compound, symmetry, system, theory, remark, result, experiment
ZrBi, P2₁3, -, DFT (PBEsol), -, N(E) within ~0.4 eV of EF 0.501 states/eV per atom, -
ScPdP, P-62m, "(10-10) surface, 17.0 Å film", r2SCAN+SOC, doubtful: it includes the strain energy of another functional's geometry, surface energy γ 1.77 J/m², -
Ni₃Au₃InSn₅, P3m1, "neutral Au on the Ni site (site 2 of 3), 36-atom cell, from the pure elements", DFT (PBEsol), -, defect formation enthalpy ΔHf 0.54 eV, -
K₂CdSnS₄ (100), C2, 7.1 Å film, r2SCAN+D3(BJ), -, computed energy band gap 2.40 eV, bulk K2CdSnS4 (monoclinic): band gap = 2.2 eV
ZrMoSi (010), Pnma, 5.2 Å film, DFT (r2SCAN), -, N(E) within ~0.2 eV of EF 0.890 states/eV per atom, -
CuAuB2S4, P1, -, DFT (PBEsol), doubtful, electron effective mass 0.83 m₀, -
CrIr3, P63/mmc, "neutral Ir vacancy, 24-atom cell", DFT (r2SCAN), -, average displacement of first-nearest-neighbor atoms away from the defect site -0.024 Å; maximum atomic displacement in the host lattice 0.037 Å, -
ZnAlAsSe (112̄0), R3m, 6.0 Å film, hybrid DFT (HSE06), -, electron affinity (EA) 4.23 eV, -
Cd4HgSe2Te3, Cm, "Bi substituting for Te (site 2 of 3), 1 in 9", DFT (LDA), doubtful: it includes the strain energy of another functional's geometry, substitution energy E_sub 1.24 eV, -
GaAl₄P₂Sb₃, Imm2, "neutral vacant Sb site (next to 4 Al), 30-atom cell, from the pure elements", DFT (LDA), doubtful: it includes the strain energy of another functional's geometry, defect formation enthalpy ΔHf 3.40 eV, -
CuZnAs (112̄0), P6₃mc, 4.1 Å film, r2SCAN+SOC, -, electron affinity (EA) 5.64 eV, -
SrPt₂In₂, P1̄, "Pb-on-In substitution (4-fold site), 1 in 12", optB88-vdW, -, N(E) within ~0.4 eV of EF 0.473 states/eV per atom, -
Ge₈SSe₂Te₅, P1, "neutral vacant Te site (site 3 of 5), 48-atom cell, from the pure elements", DFT (LDA), doubtful: it includes the strain energy of another functional's geometry, defect formation enthalpy ΔHf 2.57 eV, -
Al₂Ga₄P₅As, P1, -, hybrid DFT (HSE06), -, K0 86 GPa, -
Zr₃Ge, P1, "neutral native Zr interstitial, 32-atom cell, Zr-rich", r2SCAN+D3(BJ)-ATM, doubtful: it includes the strain energy of another functional's geometry, defect formation enthalpy ΔHf 3.09 eV, -
Cs₂RuCl₂Br₄, I4/mmm, -, DFT (r2SCAN), -, unit cell dimension a 7.620 Å; c-axis lattice parameter 10.48 Å, -
Sc5SiSe4, -, "(100) film, about 9 Å thick ({310} on the underlying cubic axes)", DFT (PBEsol), -, computed energy band gap 0.00 eV, -
IrCo, R3m, "Ru substituting for Co (site 4 of 4), 6.25% Ru", DFT (r2SCAN), not the ground state, N(E) within ~0.4 eV of EF 1.040 states/eV per atom; near-EF spin polarization -31.83 %; largest local magnetic moment (spin contribution) 2.070 μB, -
Cu₂InSb, Pmc2₁, -, DFT (r2SCAN), doubtful: it relaxed to a cell whose proportions differ from the given one's by over 8%, formation energy 0.06 eV per atom, -
Ta₅Mo₄Ni (101), P4/mmm, 9.4 Å film, vdW-DF2, -, N(E) within ~0.2 eV of EF 1.034 states/eV per atom, -
MnPd₅As, P4/mmm, "Ge-on-As substitution, 1 in 4", r2SCAN+rVV10, -, substitution energy E_sub -0.04 eV, -
MgAuZn₂ (100), I4̄m2, 12.2 Å film, DFT (r2SCAN), -, computed energy band gap 0.00 eV, -
ZrSnS₃Se, Pmn2₁, "neutral native Zr interstitial, 24-atom cell, from the pure elements", SevenNet-0+D3(BJ) (machine-learned potential), -, defect formation enthalpy ΔHf -2.90 eV, -
LaNiIn, P31m, "Zn-on-In substitution, 1 in 9", DFT (r2SCAN), -, unit cell dimension a 7.559 Å; c-axis lattice parameter 4.014 Å; average distance from the dopant site to its 12 nearest neighbors 3.114 Å; relative change in volume per atom -1.180 %, -
AgCd3PS6, Cc, "neutral Li interstitial, 44-atom cell, from the pure elements", r2SCAN+D4, -, defect formation enthalpy ΔHf -0.53 eV, -
RhIn₂, I4/mcm, -, MACE-MPA-0 (machine-learned potential), -, formation energy -0.36 eV per atom, -
Mg₂La₃Au₃Sn, Amm2, -, vdW-DF-cx, doubtful: it includes the strain energy of another functional's geometry, formation energy -0.73 eV per atom, -
Co₄Ni₃Ag, P4̄m2, "Au-on-Co substitution (site 3 of 3), 1 in 16", DFT (r2SCAN), -, unit cell dimension a 3.634 Å; c-axis lattice parameter 7.087 Å; average distance from the dopant site to its 12 nearest neighbors 2.627 Å; relative change in volume per atom 2.010 %, -
CuIrS₂, C2/m, -, BLYP, -, computed energy band gap 0.47 eV, -
W₂Pd₁₂InGa, I4/mmm, -, DFT (r2SCAN), -, formation energy -0.24 eV per atom, -
In₆GaP₃As₄, R3m, "Te-on-As substitution (site 4 of 4), 1 in 16", SOGGA, doubtful: it includes the strain energy of another functional's geometry, substitution energy E_sub 0.38 eV, -
CoTeS₂, R3̄m, "P-on-S substitution, 7.14% P", PBEsol+DMFT, -, largest long-lived d-shell local moment in the paramagnetic state 0.125 μB; highest instantaneous on-site magnetic moment of the d electrons 1.309 μB, -